With DFT-HSE06, we obtain for ZnTiN₂ (zinc titanium nitride) in P4̄m2, tetragonal a calculated band gap E_g of 2.7 eV. Calculations on isokite (CaMg(PO₄)F) with DFT-HSE06 yield a calculated band gap E_g of 7.7 eV. Calculations on ReGa₃ in P4₂/mnm, tetragonal with DFT-r2SCAN yield a calculated band gap E_g of 0.0 eV. With DFT-PBE, we obtain for Mo4Rh3B4 in Fmmm a calculated band gap E_g of 0.0 eV. With DFT-HSE06, we obtain for SrCaCdBiAs in Cmc2₁, orthorhombic a calculated band gap E_g of 0.6 eV. Calculations on CaHF (calcium fluoride hydride) in P4₂/mmc, tetragonal with DFT-HSE06 yield a calculated band gap E_g of 4.2 eV. Calculations on OsAsP in Pmn21 with DFT-HSE06 yield a calculated band gap E_g of 1.4 eV. With DFT-HSE06, we obtain for CsAsO₃ in Cmc2₁, orthorhombic a calculated band gap E_g of 5.3 eV. Calculations on CsPb₂ClF₄ in P4mm, tetragonal with DFT-HSE06 yield a calculated band gap E_g of 4.7 eV. With DD-RSH-CAM, we obtain for K2VF7 in Cmme a calculated band gap E_g of 7.8 eV. With DFT-HSE06, we obtain for Cs₂NaPO₄ in P2₁/m, monoclinic a calculated band gap E_g of 6.2 eV. With DFT-HSE06, we obtain for CsSbO3 in R-3 a calculated band gap E_g of 4.4 eV.